First-principles data

At the GGA-PBE level, Ni$_2$Lu$_7$Te$_2$ (Imm2, #44) shows a total magnetic moment per atom of 0.0 μB/atom.
At the GGA-PBE level, SnPtMgLa (F$\bar{4}$3m, #216) shows a total magnetic moment per atom of 0.0 μB/atom.
According to r²SCAN, TaAgRb$_2$S$_4$ (Fddd, #70) has a total magnetic moment per atom of 0.0 μB/atom.
According to r²SCAN, HgWO4 (C2/c) has a total magnetic moment per atom of 0.0 μB/atom.
At the GGA-PBE level, W5Si3-type Cr$_5$Si$_3$ shows a total magnetic moment per atom of 0.0 μB/atom.
According to r²SCAN+U, Li2NiFe3F12 (P2) has a total magnetic moment per atom of 0.7 μB/atom.
According to r²SCAN, CoMn$_3$YB (P6/mmm, #191) has a total magnetic moment per atom of 1.7 μB/atom.
At the GGA-PBE level, tetragonal scheelite VBiO$_4$ (I4$_1$/a, #88) shows a total magnetic moment per atom of 0.0 μB/atom.
According to r²SCAN, CrLi$_4$SbO$_6$ (C2, #5) has a total magnetic moment per atom of 0.0 μB/atom.
According to HSE, Au$_2$BaO$_4$ (Cmmm, #65) has a total magnetic moment per atom of 0.0 μB/atom.
At the r²SCAN level, CuGeTeO$_6$ (C2, #5) shows a total magnetic moment per atom of 0.0 μB/atom.
According to r²SCAN, Al$_2$In$_4$Pt$_5$ (P3m1, #156) has a total magnetic moment per atom of 0.0 μB/atom.
At the r²SCAN+rVV10 level, Ba$_2$Ra$_2$SbI$_5$ (Immm, #71) shows a total magnetic moment per atom of 0.0 μB/atom.
At the GGA-PBE level, YB (R-3m) shows a total magnetic moment per atom of 0.0 μB/atom.
According to HSE, MoLiF$_4$ (Cmmm, #65) has a total magnetic moment per atom of 0.0 μB/atom.
According to r²SCAN+U+rVV10, InTi2Cl6 (C2/m) (remark: the magnetic order is undecided) has a total magnetic moment per atom of 0.0 μB/atom.